Simulation summary

Crystal; Space group; System; Theory; Result
SnGe5Si2; Cmm2; +4.5% biaxial strain in the (001) plane; PBEsol; "density of states within about 0.2 eV of the Fermi level 0.056 states/eV per atom; energy relative to the unstrained cell 32.55 meV/atom; mean in-plane stress, positive in tension 4.584 GPa"
Cu3YP; No. 107; -; r2SCAN; "density of states within about 0.2 eV of the Fermi level 0.345 states/eV per atom; shear modulus (Hill average) 49.98 GPa; Young's modulus (Hill average) 132.2 GPa; elastic constant C11 200.6 GPa; elastic constant C12 65.98 GPa; elastic constant C13 105.1 GPa"